Task: estimate the rev-vdW-DF2 result for Ti(CH3)Cl3(ads) on Al3Ti(110) with Al termination and a precoverage of 17.1 Al/nm² (1.4 nm² cell).
Answer: Ti–C bond length in the adsorbate 2.05 Å, C–H bond length in the adsorbate 1.10 Å and longest Ti–Cl bond in the adsorbed species 2.22 Å